Computed values

With r²SCAN, we obtain for Mo on the Al site (MoAl) in AlCTa2 (space group P63/mmc) an atomic magnetic moment of molybdenum of 0 Bohr magnetons, an Ω_rel of 2.9 Å3, a nearest Mo–Ta separation of 2.86 angstrom and a nearest Mo–Al separation of 3.00 angstrom.
Calculations on Al on Zr's site next to Sc on Hf's site in HfZrO4 (space group Pc) (polar orthorhombic phase, Hf and Zr in alternate (001) planes, charge -1, spin 1/2, about C1 symmetry, nucleus: O with 1 Al at 1.98 Å, 1 Zr at 2.04 Å and 1 Hf at 2.13 Å, 2.5 Å from the atom with the most spin) with HSE (remark: this charge is never the stable one) yield an oxygen-17 hyperfine interaction tensor eigenvalue closest to zero of -3.00 MHz, an intermediate-magnitude principal value of the ¹⁷O hyperfine tensor of -3.25 MHz, a largest-magnitude principal value of the ¹⁷O hyperfine tensor of -39.3 MHz and a core-polarisation term of the isotropic ¹⁷O HFCC of 9.94 MHz.
Calculations on the product complex of the gas-phase ligand exchange Ni(dmap)2 + SiH(CH3)3 → NiH(dmap) + Si(CH3)3(OCH(CH2N(CH3)2)(CH3)) (singlet; dmap: 1-dimethylamino-2-propoxide) with PW6B95-D3(BJ)//ωB97X-D3(BJ) (remark: not checked against measurements) yield a relative enthalpy ΔH at 298 K (isolated reactants taken as zero) of -36.8 kJ/mol.
With PBE0-D3(BJ)//ωB97X-D3(BJ), we obtain for the gas-phase dissociative electron attachment e⁻ + Cr(CO)4(CNMe) → Cr(CO)3(CNMe)⁻ + CO (CNMe: methyl isocyanide) (remark: not checked against measurements) a thermodynamic threshold (T = 0 K) of 0.39 eV.
Calculations on the product complex of Zr(N(CH3)2)4 + Si2H6 → Zr(N(CH3)2)3(SiH3) + SiH3N(CH3)2 (gas-phase silylation) (in the singlet electronic state) with PBE0-D3(BJ)//ωB97X-D3(BJ) (remark: not checked against measurements) yield a relative enthalpy ΔH at 298 K (isolated reactants taken as zero) of -5.7 kJ/mol.
With r2SCAN+rVV10, we obtain for Zr(NEtMe)4 adsorbed on bare hexagonal La2O3(0001) (molecular adsorption, coverage 0.83 nm⁻²) an E_def,surf of 0.43 eV, a ΔE_def of the adsorbate of 1.30 eV, an adsorbate-slab interaction energy, excluding deformation energies of -4.37 eV and a nonlocal dispersion contribution to the adsorption energy of -1.23 eV.
Calculations on a Ga atom (neighbours O at 1.90, 1.94, 1.96, 1.96 and 1.98 Å; nearest metal Ga at 2.88 Å; 2.7 Å from the defect) at an O vacancy (charge +2; the missing O was bonded to 4 Ga; nearest metals Ga at 2.0 Å, Ga at 2.1 Å, Ga at 2.5 Å, Ga at 2.7 Å and Ga at 3.1 Å) in Ga2O3 (amorphous) with r2SCAN ΔSCF (remark: not checked against measurements; a learned potential made the glass; without the cell's charged background, about 0.2 eV higher per unit of positive charge) yield a core-electron binding energy shift ΔCEBE of Ga 2p from the Ga mean in the defect-free film of 0.18 eV.
Calculations on Pt diffusion by exchange with a vacancy in AlNTi2 (space group P63/mmc) (on the Al sublattice, in a pair with one Al vacancy) with optB86b-vdW on r2SCAN geometries (remark: the same calculation in r2SCAN missed its lab check; diffusion in real samples may be far faster) yield an activation energy for diffusion including the vacancy formation energy relative to bulk aluminum of 3.91 eV.